DFT results

At the HISS level, the germanium-hafnium pair (Ge_Si–Hf_Si) in β-Si3N4 (space group P6_3/m) (M_tot = 0 μ_B at q = 0, M_tot = 1 μ_B at q = -1) (remark: one charge is never the lowest (negative U); the pair isn't bound at some charges; such values missed their lab check) shows an emission width at 0 K (hole capture at charge -1) of 0.60 eV.